Computed values

[DFT-LDA] ZrMnGe (I4/mmm), under uniaxial strain of +1.5% in the [001] direction: calculated band gap = 0.00 eV
[HSE12s+SOC] CoAu3Al4 (P-3m1), cell parameters taken from CoAu3Sn4: calculated band gap = 0.00 eV
[r2SCAN meta-GGA] WTiSn2Se8 (C2/m): calculated band gap = 0.00 eV
[PBEsol+SOC] Pd4Ge (P4/nbm), cell parameters taken from Au4Ge: calculated band gap = 0.00 eV
[HISS] C2Cl4N3P (Cmcm): calculated band gap = 5.47 eV
[r2SCAN+rVV10] SrGe2P2 (R-3m), +1.5% strain along the [0001] axis, no transverse cell relaxation: calculated band gap = 0.00 eV
[MGGAC] Ir8Ge (I4/mmm), under biaxial strain of +2% in the (110) plane: calculated band gap = 0.00 eV
[TM] LaLuP2 (R-3m), P2/m ordering, 50% unlike pairs: calculated band gap = 0.00 eV